First-principles data

Cd4BrCl7 [Pm, monoclinic] by MS1 (remark: doubtful: it includes the strain energy of another functional's geometry) -> alloy formation enthalpy from the R-3m parent compounds CdBr2 and CdCl2 1.070 meV per atom